compound; symmetry; theory; bulk modulus [GPa]
Pb2Zr3S8; C2/m; r2SCAN+rVV10; 57
Ba8Ca2Mg; C2/m; r2SCAN; 10
YCo2Ge2; I4/mmm; r2SCAN; 123
BiCuHfS4; Imma; r2SCAN; 70
CaCuGeO4·H2O; P21/c; r2SCAN; 85
Zr2Mo3Mn; R-3m; r2SCAN; 168
YScAgZn; F-43m; r2SCAN; 76
CoPt2; P-3m1; r2SCAN; 234
Sr2Zn5In; Cmcm; r2SCAN; 47
Ir2Zn3Sn2; P63/mmc; r2SCAN; 141
HgCd2Te2Se; Cmc2_1; r2SCAN+rVV10; 45
Pd5Se; Cmmm; r2SCAN; 162